First-principles data

[DFT-HSE06] AlZn2AgSe2S2 (Fmm2) (remark: doubtful: it includes the strain energy of another functional's geometry): mixing enthalpy with respect to I-42m AgZn2AlSe4 and I-42m AgZn2AlS4 = 7.969 meV/atom